Simulation summary

According to LDA, Ge5SiSn2 [#8] (under biaxial strain of +3% in the (001) plane) has an energy difference ΔE with respect to the unstrained lattice of 15.97 meV/atom and an average in-plane stress (σ_xx + σ_yy)/2 (tensile > 0) of 3.317 GPa.

At the HSE06 level, B20 NiSi [P213] (-3% biaxial strain in the (001) plane) shows an average DOS within approximately ±0.2 eV of the Fermi level of 0.171 states/eV per atom, an energy difference ΔE with respect to the unstrained lattice of 7.395 meV/atom and an average in-plane stress (σ_xx + σ_yy)/2 (tensile > 0) of -4.668 GPa.

At the MS2 level, K2Rb2SSe [#99] shows a photon energy at which the absorption coefficient reaches 10 μm⁻¹ of 3.424 eV, a reflectance R at λ = 589 nm of 11.73 %, a real part of the complex refractive index at 589 nm of 2.042, an extinction coefficient at 589 nm of 0.000, a real part of the complex refractive index at 193 nm of 1.384 and an extinction coefficient at 193 nm of 1.039.

At the r²SCAN level, vanadium silicide (V5Si) [#166] shows an enthalpy of formation of -0.17 eV atom⁻¹.

At the r²SCAN level, CSi7 [Amm2] shows a volumetric mass density of 2.482 g/cc, a mean NN distance of 2.144 angstrom, a unit-cell edge length a of 3.647 angstrom, a b lattice parameter of 7.361 angstrom, a cell parameter along the c axis of 10.40 angstrom and a mean C-site bond distance (CN = 4) of 2.064 angstrom.

At the r²SCAN level, the Mg-Hf-Zr-Ag compound MgHfZrAg [#99] shows a ρ(300 K) of 17.0 uOhm cm.

At the HSEsol level, the La-In compound La3In2 [#139] shows a volume of 31.1 Å^3/atom.

According to PBEsol, Br3I2In4Tl [#44] has a volumetric mass density of 5.267 g/cc, a mean NN distance of 3.274 angstrom, a unit-cell edge length a of 4.705 angstrom, a b lattice parameter of 6.653 angstrom, a cell parameter along the c axis of 23.31 angstrom and a mean I–neighbor distance (6 nearest neighbors) of 3.375 angstrom.

At the HSE06 level, BaMgOS [#11] (at the lattice parameters of BaMnSO) shows a calculated energy gap of 3.61 eV.

According to r²SCAN, strontium zirconium lead oxide (Sr4Zr3PbO12) [#229] (remark: doubtful) has a hole conductivity effective mass (directional harmonic mean) of 1.293 m0.

According to HSE06, BiBr5ClLi2Rb [#1] has a calculated energy gap of 4.29 eV.

According to PBEsol, HgSeTeZn [#9] (remark: without LO-TO splitting) has a maximum zone-center phonon frequency (no LO-TO splitting) of 214 cm⁻¹.

According to r²SCAN, aluminum hafnium oxide (Al2Hf2O7) [#12] has a hole conductivity effective mass (directional harmonic mean) of 1.676 m0.

At the SevenNet-0 (machine-learned potential) level, In2MgS3Se [#1] (+1.2% [100] uniaxial strain) shows a volume of 27.2 Å^3/atom.

At the r²SCAN level, Ga2PSb [#31] (remark: without LO-TO splitting) shows a maximum zone-center phonon frequency (no LO-TO splitting) of 353 cm⁻¹.

According to LDA, C2ClFLa2P4 [#6] (remark: doubtful: it includes the strain energy of another functional's geometry) has an enthalpy of formation of -0.78 eV atom⁻¹.

At the EAM (force field) level, the Zr-Pt-Ag compound Zr4PtAg [#123] shows a c44 of 61.02 GPa, a Hill-averaged Poisson ratio of 0.402, a longitudinal wave speed c_L in a polycrystal of 4.176 km/s, a transverse elastic wave velocity in the polycrystal of 1.694 km/s and a θ_D from the mean sound velocity of 206.3 K.

At the HSE12s level, Mn3BiI3 [Pm] (on the lattice of Zn3BiI3) (remark: doubtful) shows a calculated energy gap of 0.62 eV.

According to r²SCAN, the Mg-In-Zr-Cu compound MgInZr8Cu2 [#139] has an average DOS within approximately ±0.4 eV of the Fermi level of 0.789 states/eV per atom.

At the PBEsol+DMFT level, iron nitride (Fe3N) [#182] shows a largest long-lived d-shell local moment in the paramagnetic state of 1.535 μB, a highest instantaneous on-site magnetic moment of the d electrons of 2.282 μB and a m*/m_band of 3.506.

According to PET-OMat-S (machine-learned potential), Hf2V2CN3 [Cmmm] (remark: without LO-TO splitting) has a maximum zone-center phonon frequency (no LO-TO splitting) of 719 cm⁻¹.

At the MACE-MPA-0 (machine-learned potential) level, titanium selenide (TiSe) [#194] (remark: without LO-TO splitting) shows a maximum zone-center phonon frequency (no LO-TO splitting) of 240 cm⁻¹.

At the PET-OMAD-S (machine-learned potential) level, Sr2RuGa [R3m] (at 1.5 GPa) shows a volume of 29.9 Å^3/atom.

According to r²SCAN, Al2PSb [#156] (under 4 GPa pressure) has a dilatation ΔV/V of -5.116 %.